With r2SCAN+D4, we obtain for CaBa<sub>3</sub>SbTe<sub>2</sub>Cl [Immm, No. 71] a hole mass (harmonic mean over directions) of 0.405 m_e.
Calculations on MoW<sub>4</sub>Ta<sub>2</sub> [R-3m, No. 166] with PET-OMat-S (machine-learned potential) yield an elastic constant C44 of 114.7 GPa, a Poisson's ratio (Hill average) of 0.321, a longitudinal speed of sound in a polycrystal of 4.858 km/s, a transverse speed of sound in a polycrystal of 2.494 km/s and an elastic Debye temperature of 325.9 K.